* polar Pca2₁ phase of HfO₂ with 9.38 cat.% Ni and compensating vacancies on 4.69% of O sites, stress-free, one quasi-random Hf29Ni3O61 cell, single domain, axis 1 the long one and 3 along the polarization as counted from fluorite: HSE06 (remark: not checked against measurements) piezoelectric constant e33 -0.73 C/m², piezoelectric constant e31 -0.66 C/m², piezoelectric constant e32 -0.69 C/m², piezoelectric constant e15 0.00 C/m², piezoelectric constant e24 0.85 C/m²
* F/a-Al₂O₃ at 7.2 F atoms nm⁻², surface O atom (bonded to 3 Al; 3.7 Å below the adsorbate-free surface's top heavy atom) beside reacted GaMe3 (split into C2H6Ga (on F) and CH3 (on Al)), coverage 0.90 per nm²: r2SCAN on r2SCAN+rVV10 geometries (remark: one small patch, and a learned potential made the glass; the surface is metastable, as it has a lower form; other products may be lower) Bader charge of O (ground state) -1.66 e, Bader charge of O (with the core hole, counting its charge) -0.94 e
* α-quartz SiO2 (space group P3221), P on Si's site next to a vacancy of Si, charge -3, atom: Si with 5 O at 1.63 to 1.83 Å, 1.8 Å from the defect: HSE06 ΔSCF on r2SCAN geometries (remark: such values missed their lab check; an unsure alignment; the frozen core may make Si's shifts 10 to 20% too large) core-level Si 2p binding-energy shift (relative to the perfect crystal) -2.19 eV
* acetylacetone (enol) adsorbed on hydroxylated β-Ga2O3(010), with 5.8 terminal OH and 5.8 bridging OH per nm², coverage 0.73 per nm², intact: RPBE-D3//r2SCAN+rVV10 (remark: not checked against measurements; at best metastable, as a reacted form is lower in r2SCAN+rVV10) adsorption energy (negative if bound) -0.83 eV
* CH₃C(C)CH₂* → CH₃C(C)CH* + H* on Al/Ni-terminated NiAl(110): harmonic transition-state theory on optB88-vdW//rev-vdW-DF2 (remark: the same calculation in rev-vdW-DF2 missed its lab check on barriers) log10 of the forward rate constant in s⁻¹ (200 °C) 3.0, log10 of the forward rate constant in s⁻¹ (300 °C) 4.7, log10 of the forward rate constant in s⁻¹ (400 °C) 6.0, log10 of the backward rate constant in s⁻¹ (300 °C, per site at unit coverages) 5.3
* substrate-free HfO₂ film 5 cation layers thick, cut parallel to the (111) plane of the cubic Fm-3m crystal, at +1.5% biaxial strain, bare, held to its symmetry: LDA on r2SCAN+rVV10 geometries (remark: not checked against measurements) energy of the equally strained crystal that it was cut from relative to the bulk monoclinic (P21/c) phase without strain 194.8 meV per cation
* amorphous multicomponent oxide with In, Ga and Zn cations in a mole ratio of 2:1:1, O atom (bonded to 1 In and 2 Ga; 3.40 Å from the defect) at interstitial H (charge -1; as a hydroxyl; nearest metals Zn at 2.5 Å, Zn at 2.6 Å, In at 2.6 Å, In at 2.8 Å and Ga at 2.8 Å): r2SCAN (remark: not checked against measurements; a learned potential made the glass; metals trap two of the electrons, and in HSE06 such forms are almost never as stable as charge +1; includes a lasting rearrangement of the glass; without the cell's charged background, about 0.2 eV higher per unit of positive charge; with the core hole its sign may differ) initial-state O 1s binding-energy shift (relative to its element's mean in the defect-free film) 0.32 eV, initial-state O 1s binding-energy shift (relative to the same atom without the defect) 0.15 eV
* electron-induced ion-pair dissociation of gaseous Mo(SiH₃)F₅ into SiH₃⁺ and MoF₅⁻: ωB97M-V//ωB97X-D3(BJ) (remark: not checked against measurements) thermochemical threshold energy at 0 K 5.60 eV
* TiIrGe (space group No. 62), r2SCAN structure, axes b < a < c: PBEsol + Boltzmann transport with a constant mean free path (remark: the same calculation in r2SCAN missed its lab check) ordinary weak-field Hall coefficient at 295 K (negative if electron-like) (field along a) -1.39 ×10⁻¹⁰ m³/C, ordinary weak-field Hall coefficient at 295 K (negative if electron-like) (field along b) 0.310 ×10⁻¹⁰ m³/C, ordinary weak-field Hall coefficient at 295 K (negative if electron-like) (field along c) -0.731 ×10⁻¹⁰ m³/C, ordinary weak-field Hall coefficient at 295 K (negative if electron-like) (averaged over directions) -0.604 ×10⁻¹⁰ m³/C
* a-InZnO (In:Zn = 1:1), O atom (bonded to 2 In and 2 Zn at 2.00 to 2.36 Å), defect-free, quenched sample 1: HSE06 on r2SCAN geometries (remark: such values missed their lab check; a learned potential made the glass) quadrupole coupling C_Q of ¹⁷O -3.22 MHz
* aqueous-phase silicon–oxygen bond scission by H₃PO₄ in silicon oxynitride modeled as the Si(NHSiH₃)₂(OH)-OSiH₃ cluster, 3 further explicit waters, etchant at 1 mol/L, associative path: ωB97M-V/SMD//B3LYP-D4 (remark: this method missed its lab check) Gibbs energy barrier at 25 °C (largest rise from the reactants or any minimum reached first) 59.5 kJ/mol, log10 of the Eyring rate per bond in s⁻¹ (25 °C, 1 mol/L of etchant) 2.4, log10 of the second-order Eyring rate constant per bond in L mol⁻¹ s⁻¹ (25 °C, dilute limit) 2.4
* N₂H₄* → 2 NH₂* on Cu(111): RPBE//rev-vdW-DF2 activation barrier from the adsorbed reactant 0.98 eV, energy of the transition state relative to the gas-phase reactant 0.78 eV
* initially bare GaN(10-10), after replacing 2.0 N per nm² by 3 Cl each, 0.99 nm² cell: r2SCAN+rVV10 highest occupied level of the slab's upper half (relative to vacuum) -7.83 eV, lowest unoccupied level of the slab's upper half (relative to vacuum) -4.73 eV
* t-phase HfO₂ (P42/nmc) with 3.12% Be (cation-site basis) and 1.56% compensating O vacancies (O-site basis), stress-free, one quasi-random Hf31BeO63 cell: PBEsol (remark: the same calculation in r2SCAN+rVV10 missed its lab check; the tetragonal cell is distorted, and is tetragonal only on average; the cell is held, and may deform if free) mean static permittivity (at fixed strain) 39.3, lowest principal static permittivity (at fixed strain) 20.1, middle principal static permittivity (at fixed strain) 40.4, highest principal static permittivity (at fixed strain) 57.3
* wurtzite cadmium(II) selenide, Co interstitial (Coᵢ): HSE06 (remark: a lower state may be missing; a further charge may be stable; this method missed its lab check) highest stable charge 2 e, lowest stable charge 0.00 e
* baddeleyite (zirconium oxide), H–vacancy defect pair (Hᵢ–Vac_O), charge +1, at a 3-fold site of O, C1 symmetry, local vibrational mode: the 2nd highest of 2: RPBE at r2SCAN's lattice (remark: the H fills the vacancy) harmonic wavenumber 1077 cm-1
* 4H-SiC (space group P63mc), interstitial Ru, 4H polytype, charge +2, atom: Si with 4 C at 1.77 to 2.01 Å and 1 Ru at 2.16 Å, 2.2 Å from the defect: HSE06 ΔSCF on r2SCAN geometries (remark: such values missed their lab check; the frozen core may make Si's shifts 10 to 20% too large) core-level Si 2p binding-energy shift (relative to the same site in the perfect crystal) 1.47 eV, core-level Si 2p binding-energy shift (relative to the mean over Si's sites in the perfect crystal) 1.49 eV
* Lu₇Te (space group No. 63), r2SCAN structure, axes a < b < c: r2SCAN (remark: a lower, magnetic state may exist) ballistic conductance per area (across the (001) plane) 0.164 ×10¹⁵ S/m², ballistic conductance per area (across the (100) plane) 0.434 ×10¹⁵ S/m², ballistic conductance per area (across the (010) plane) 0.159 ×10¹⁵ S/m², ballistic conductance per area (across the (110) plane) 0.421 ×10¹⁵ S/m², ballistic conductance per area (across the (101) plane) 0.428 ×10¹⁵ S/m², ballistic conductance per area (across the (011) plane) 0.162 ×10¹⁵ S/m²
* gas-phase reaction Mo((CH3)3CN)2(N(CH3)2)2 → Mo((CH3)3CN)2(N(CH3)2) + N(CH3)2: a collision-limit estimate on r2SCAN-D4//PBE0-D3(BJ) with Lindemann falloff (remark: not checked against measurements) log10 of an upper bound on the rate constant in s⁻¹ (300 °C, in 100 Pa of N2) -6.7
* amorphous multicomponent oxide with In, Ga and Zn cations in a mole ratio of 3:1:2, O atom (bonded to 2 In and 1 Ga at 1.83 to 2.15 Å), defect-free, quenched sample 4: r2SCAN with semicore states (remark: such values missed their lab check; a learned potential made the glass) quadrupole coupling C_Q of ¹⁷O 5.52 MHz
* clean C54-TiSi₂(001) slab, Al atom (bonded to 3 Cl, and to 2 Si and 2 Ti of the surface) of intact adsorbed AlCl3, coverage 0.64 per nm²: r2SCAN+rVV10 (remark: the thin slab distorts; the surface is metastable, as it has a lower form; at best metastable, as a reacted form is lower; a bond of the surface opens) height above the adsorbate-free surface's top heavy atom 1.3 Å
* amorphous In-Ga-Zn oxide (In:Ga:Zn = 2:2:1), In atom (bonded to 5 O; 3.27 Å from the defect) at interstitial H (charge +1; as a hydroxyl; nearest metals In at 2.4 Å, In at 2.6 Å, Ga at 2.7 Å, In at 3.1 Å and In at 3.3 Å): r2SCAN (remark: not checked against measurements; a learned potential made the glass; includes a lasting rearrangement of the glass; without the cell's charged background, about 0.2 eV higher per unit of positive charge; with the core hole its sign may differ) initial-state In 1s binding-energy shift (relative to its element's mean in the defect-free film) 0.22 eV, initial-state In 1s binding-energy shift (relative to the same atom without the defect) 0.06 eV
* substitutional N at the O site in a-InGaZnO with In:Ga:Zn = 2:3:1, at an O site originally bonded to Ga at 1.91 Å, Zn at 1.95 Å, Zn at 1.98 Å, In at 2.20 Å: HSE06 (relaxed in HSE06) (remark: a learned potential made the glass; not checked against measurements, and a related check on crystals missed; one site in one model; includes a lasting rearrangement of the glass) transition level below conduction band (+1/0) 0.80 eV, transition level above valence band (+1/-1) 1.70 eV, transition level above valence band (+1/0) 2.04 eV
* electron-impact cracking of WFCl₃ gas to WFCl₂⁺ + Cl + 2e⁻: ωB97M-V//ωB97X-D3(BJ) (remark: not checked against measurements; a ground state's spin is unsure) thermochemical threshold energy at 0 K 12.12 eV
* pair of bare Mo(110) and, as its reference, amorphous SiO₂ with 4.1 OH/nm², initial uptake of bis(tert-butylimido)bis(dimethylamido)molybdenum after the inhibitor bis(dimethylamino)dimethylsilane (100 Pa; a full layer wherever it stays), precursor at 10 Pa: transition-state theory on optB88-vdW//r2SCAN+rVV10 (no better than guessing on published processes) (remark: r2SCAN+rVV10 missed its lab check on sticking probabilities; first steps on ideal surfaces, not a film's selectivity; one patch of a glass that a learned potential made; the slab has a lower form; this approach missed its lab check on selectivity; uptake on Mo(110) is rough; uptake on SiO2 is rough) log10 of the uptake rate on Mo(110) over that on SiO2 (150 °C) -28.2, log10 of the uptake rate on Mo(110) over that on SiO2 (250 °C) -22.5, log10 of the uptake rate on Mo(110) over that on SiO2 (350 °C) -18.7
* aqueous conversion of [Fe(NH3)4(H2O)2]²⁺ (octahedral, quintet) to [Fe(NH3)4(H2O)2]²⁺ (octahedral, singlet): LC-ωPBE-D3(BJ)/SMD//B3LYP-D4 with no outer waters (remark: not checked against measurements; a species may have a lower form) standard Gibbs energy change at 25 °C 82.5 kJ/mol
* gaseous MoCl3Br⁺, cation of: bromotrichloromolybdenum: ωB97M-V//ωB97X-D3(BJ) ground-state spin multiplicity 2
* dissociative electron ionisation of isolated GeF(NH₂) (products: GeF, NH₂⁺, 2 e⁻): CCSD(T)//ωB97X-D3(BJ) (remark: not checked against measurements) thermochemical threshold energy at 0 K 15.03 eV
* O vacancy holding one H in amorphous In-Ga oxide (In:Ga = 3:1), mean over sites, Fermi level at the conduction band minimum, against ½O2 and ½H2: r2SCAN (remark: a learned potential made the glass; not checked against measurements; some of its traps are shallow in r2SCAN, and may ionise in a larger cell) formation energy (charge -1) 5.30 eV
* the gas-phase dissociative electron attachment e⁻ + InCpCl2 → InCl2⁻ + Cp: ωB97M-V//ωB97X-D3(BJ) (remark: not checked against measurements) thermochemical threshold energy at 0 K -1.12 eV
* gaseous AlMe2Et, name: ethyldimethylaluminium: r2SCAN-D4//ωB97X-D3(BJ) adiabatic ionization energy 8.07 eV
* amorphous multicomponent oxide with In, Ga and Zn cations in a mole ratio of 10:1:1, In atom (neighbours O at 2.06, 2.07, 2.13, 2.16 and 2.26 Å; nearest metal Ga at 2.92 Å; 2.65 Å from the defect) at interstitial H (charge +1; as a hydroxyl; nearest metals In at 2.5 Å, In at 2.7 Å, Ga at 2.7 Å, In at 2.8 Å and In at 2.9 Å): LAK on r2SCAN geometries (remark: such values missed their lab check, which had only other elements; a learned potential made the glass; includes a lasting rearrangement of the glass) quadrupole coupling C_Q of ¹¹⁵In -285 MHz, field-gradient asymmetry η 0.85